CsHgPdF5 (Imma)
functional: r2SCAN shifted to the HSE06 gap
calculated E_onset − Eg: 1.09 eV
direct-transition absorption onset at α = 10 × 10⁴ cm⁻¹: 5.10 eV
direct-transition absorption coefficient α(589 nm): 0.00 per μm
photovoltaic efficiency limit of a 0.5 μm film from direct optical transitions: 1.6 %

thallium antimony ditelluride (No. 166)
functional: r2SCAN+rVV10 shifted to the HSE06 gap
calculated E_onset − Eg: 0.46 eV
direct-transition absorption onset at α = 10 × 10⁴ cm⁻¹: 1.21 eV
direct-transition absorption coefficient α(589 nm): 140 per μm
photovoltaic efficiency limit of a 0.5 μm film from direct optical transitions: 5.0 %

Cs₂O₁₂TaW₃ (No. 5)
functional: r2SCAN+U shifted to the HSE06 gap
calculated E_onset − Eg: 0.15 eV
direct-transition absorption onset at α = 10 × 10⁴ cm⁻¹: 4.08 eV
direct-transition absorption coefficient α(589 nm): 2.9 per μm
photovoltaic efficiency limit of a 0.5 μm film from direct optical transitions: 26.5 %

Br₆CrKV (No. 163)
functional: r2SCAN+U+rVV10 shifted to the HSE06 gap
calculated E_onset − Eg: 0.02 eV
direct-transition absorption onset at α = 10 × 10⁴ cm⁻¹: 1.96 eV
direct-transition absorption coefficient α(589 nm): 15 per μm
photovoltaic efficiency limit of a 0.5 μm film from direct optical transitions: 12.6 %

Ba7EuIr2O12 (R32)
functional: r2SCAN shifted to the HSE06 gap
calculated E_onset − Eg: 0.02 eV
direct-transition absorption onset at α = 10 × 10⁴ cm⁻¹: 1.20 eV

Cr₃O₁₆P₄Sb (No. 6)
functional: r2SCAN+U shifted to the HSE06 gap
calculated E_onset − Eg: 0.19 eV
direct-transition absorption onset at α = 10 × 10⁴ cm⁻¹: 4.44 eV
direct-transition absorption coefficient α(589 nm): 0.00 per μm
photovoltaic efficiency limit of a 0.5 μm film from direct optical transitions: 6.8 %

BaF₃ (No. 166)
functional: r2SCAN shifted to the HSE06 gap
calculated E_onset − Eg: 0.02 eV
direct-transition absorption onset at α = 10 × 10⁴ cm⁻¹: 2.99 eV
direct-transition absorption coefficient α(589 nm): 0.00 per μm
photovoltaic efficiency limit of a 0.5 μm film from direct optical transitions: 4.7 %

RbNiI3 (P63/mmc)
functional: r2SCAN+U+rVV10 shifted to the HSE06 gap
calculated E_onset − Eg: 0.27 eV
direct-transition absorption onset at α = 10 × 10⁴ cm⁻¹: 2.96 eV
direct-transition absorption coefficient α(589 nm): 0.00 per μm
photovoltaic efficiency limit of a 0.5 μm film from direct optical transitions: 6.6 %

H₈SrY₂ (No. 71)
functional: r2SCAN shifted to the HSE06 gap
calculated E_onset − Eg: 0.67 eV
direct-transition absorption onset at α = 10 × 10⁴ cm⁻¹: 2.77 eV
direct-transition absorption coefficient α(589 nm): 0.00 per μm
photovoltaic efficiency limit of a 0.5 μm film from direct optical transitions: 10.0 %

stannous sulfide (No. 129)
functional: r2SCAN+rVV10 shifted to the HSE06 gap
calculated E_onset − Eg: 0.07 eV
direct-transition absorption onset at α = 10 × 10⁴ cm⁻¹: 1.88 eV
direct-transition absorption coefficient α(589 nm): 17 per μm
photovoltaic efficiency limit of a 0.5 μm film from direct optical transitions: 28.9 %

dibismuth tritelluride (No. 160)
functional: r2SCAN+rVV10 shifted to the HSE06 gap
calculated E_onset − Eg: 0.49 eV
direct-transition absorption onset at α = 10 × 10⁴ cm⁻¹: 1.64 eV
direct-transition absorption coefficient α(589 nm): 60 per μm
photovoltaic efficiency limit of a 0.5 μm film from direct optical transitions: 17.6 %

Ba₂BiCl (No. 166)
functional: r2SCAN+rVV10 shifted to the HSE06 gap
calculated E_onset − Eg: 0.18 eV
direct-transition absorption onset at α = 10 × 10⁴ cm⁻¹: 1.85 eV
direct-transition absorption coefficient α(589 nm): 15 per μm
photovoltaic efficiency limit of a 0.5 μm film from direct optical transitions: 27.3 %

AlPSe (P21/m)
functional: r2SCAN+rVV10 shifted to the HSE06 gap
calculated E_onset − Eg: 1.17 eV
direct-transition absorption onset at α = 10 × 10⁴ cm⁻¹: 3.99 eV
direct-transition absorption coefficient α(589 nm): 0.53 per μm
photovoltaic efficiency limit of a 0.5 μm film from direct optical transitions: 11.1 %

AgBr₆NpRb (No. 163)
functional: r2SCAN+rVV10 shifted to the HSE06 gap
calculated E_onset − Eg: 0.07 eV
direct-transition absorption onset at α = 10 × 10⁴ cm⁻¹: 3.63 eV
direct-transition absorption coefficient α(589 nm): 0.00 per μm
photovoltaic efficiency limit of a 0.5 μm film from direct optical transitions: 10.1 %

GeHfTe₃ (No. 62)
functional: r2SCAN+rVV10 shifted to the HSE06 gap
calculated E_onset − Eg: 0.13 eV
direct-transition absorption onset at α = 10 × 10⁴ cm⁻¹: 1.23 eV
direct-transition absorption coefficient α(589 nm): 20 per μm
photovoltaic efficiency limit of a 0.5 μm film from direct optical transitions: 15.3 %

Mg₃₀MnO₃₂Ti (No. 123)
functional: r2SCAN+U shifted to the HSE06 gap
calculated E_onset − Eg: 1.01 eV
direct-transition absorption onset at α = 10 × 10⁴ cm⁻¹: 6.40 eV
direct-transition absorption coefficient α(589 nm): 0.00 per μm
photovoltaic efficiency limit of a 0.5 μm film from direct optical transitions: 0.8 %